DFT results

* defect chalcopyrite Ga2CdS4 (space group I-4): vdW-DF2 formation energy -0.74 eV/atom
* CdSb-type ZnAs: revPBE formation energy -0.11 eV/atom